Calculated properties

Q: What does EAM (force field) give for Fe2CoPt3Ni2 (Cmmm)?
A: The volume is 12.2 Å³ per atom.